DFT results

| Crystal | Case | Functional | Remark | Base-10 logarithm of the rate constant (s⁻¹) at 300 °C, with the adsorbed state as the initial state | Base-10 logarithm of the rate constant (s⁻¹) at 400 °C, with the adsorbed state as the initial state |
|---|---|---|---|---|---|
| OH-terminated α-cristobalite SiO2(101), 4.9 single SiOH/nm² | reaction O-Co(MeCp)* + H2O → O-Co(OH)* + MeCpH (co-reactant's ligand exchange; following O-H* + Co(MeCp)2 → O-Co(MeCp)* + MeCpH; the grafted Co is bonded to one O and one OH of the surface), 1.63 nm² cell | transition-state theory on ωB97M-V//r2SCAN+rVV10 | r2SCAN+rVV10 missed its lab check on barriers; a higher saddle may lie on the way; a spin crossing wasn't calculated; the products lie above the transition state; the reference surface relaxed to a lower form | 4.6 | 5.8 |